Within rev-vdW-DF2//r²SCAN+rVV10, the etch step (*O)3Si(NH2) + HF(g) + NH3(g) → (*O)2SiF(NH2) + *OH + NH3(g) (HF breaking the Si-O back bond, with NH3 as the proton's relay) on α-cristobalite SiO2(101) with 4.9 NH2 per nm² (1.63 nm² cell) (remark: r2SCAN+rVV10 missed its lab check on barriers; the surface is metastable, as it has a lower form) is found to have an energy barrier from the adsorbed reactants to the transition state of 1.03 eV, an E_TS (relative to separated reactants) of -0.21 eV and an energy barrier for the reverse reaction, starting from an intermediate of 0.11 eV.